First-principles data

With r2SCAN meta-GGA, we obtain for hcp osmium a plasma energy (a) of 8.1 eV and a plasma energy (c) of 9.6 eV.
Calculations on Hf2C (space group Fd-3m) with PBEsol + SOC yield a plasma energy of 2.9 eV, a root mean square Fermi speed of 0.41 ×10⁶ m/s, a coupling weighted logarithmic mean phonon energy of 20 meV, a coupling weighted root mean square phonon energy of 36 meV, a lambda times mean square phonon energy of 200 meV² and a phonon energy below which half of lambda lies of 18 meV.
With r2SCAN meta-GGA, we obtain for BiLa₅Te₄ (space group I4/mmm) a plasma energy of 4.2 eV, a root mean square Fermi speed of 0.63 ×10⁶ m/s, a states of both spins at Fermi level of 0.59 per eV per atom, an electron phonon coupling lambda of 0.36, a transport electron phonon coupling of 0.46 and a phonon energy below which half of the transport coupling lies of 9.2 meV.
Calculations on Ti₂P (space group P6̄2m) with r2SCAN meta-GGA yield a plasma energy (a) of 2.4 eV and a plasma energy (c) of 1.9 eV.
With PBEsol + SOC, we obtain for HfRh3Zn2 (space group P-3m1) a plasma energy (a) of 4.1 eV and a plasma energy (c) of 3.4 eV.
With r2SCAN meta-GGA, we obtain for SnAu₂Tm₂ (space group P4₂/mnm) a plasma energy of 3.3 eV, a root mean square Fermi speed of 0.57 ×10⁶ m/s, a states of both spins at Fermi level of 0.29 per eV per atom, an electron phonon coupling lambda of 0.41, a transport electron phonon coupling of 0.41 and a phonon energy below which half of the transport coupling lies of 7.8 meV.
With r2SCAN meta-GGA, we obtain for Ga₂Y (space group P6/mmm) a plasma energy of 4.8 eV, a root mean square Fermi speed of 0.71 ×10⁶ m/s, a states of both spins at Fermi level of 0.37 per eV per atom, an electron phonon coupling lambda of 0.58, a transport electron phonon coupling of 0.56 and a phonon energy below which half of the transport coupling lies of 9.8 meV.
Calculations on L10 iron palladium (space group P4/mmm) with GGA-PBEsol yield a plasma energy (carriers by spin, majority) of 5.3 eV, a states at Fermi level (carriers by spin, majority) of 0.13 per eV per atom, an electron phonon coupling lambda (carriers by spin, majority) of 0.068, a transport electron phonon coupling (carriers by spin, majority) of 0.063, a plasma energy (carriers by spin, minority) of 3.7 eV and a states at Fermi level (carriers by spin, minority) of 0.48 per eV per atom.
With r2SCAN meta-GGA, we obtain for Pt₂Ta (space group Cmcm) a plasma energy (a) of 3.9 eV, a plasma energy (b) of 4.5 eV and a plasma energy (c) of 4.7 eV.
With r2SCAN meta-GGA, we obtain for YCaS₂ (space group R3̄m) a plasma energy of 4.7 eV, a root mean square Fermi speed of 0.75 ×10⁶ m/s, a states of both spins at Fermi level of 0.33 per eV per atom, an electron phonon coupling lambda of 0.34, a transport electron phonon coupling of 0.43 and a phonon energy below which half of the transport coupling lies of 16 meV.
Calculations on In₃La₉N₂ (space group P3̄m1) with GGA-PBEsol yield a plasma energy (carriers by spin, majority) of 1.9 eV, a states at Fermi level (carriers by spin, majority) of 0.29 per eV per atom, an electron phonon coupling lambda (carriers by spin, majority) of 0.41, a transport electron phonon coupling (carriers by spin, majority) of 0.41, a plasma energy (carriers by spin, minority) of 2.0 eV and a states at Fermi level (carriers by spin, minority) of 0.34 per eV per atom.
With r2SCAN meta-GGA, we obtain for ScPd₆O₈ (space group Fm3̄m) a plasma energy of 1.5 eV, a root mean square Fermi speed of 0.15 ×10⁶ m/s, a states of both spins at Fermi level of 0.56 per eV per atom, an electron phonon coupling lambda of 0.13, a transport electron phonon coupling of 0.16 and a phonon energy below which half of the transport coupling lies of 14 meV.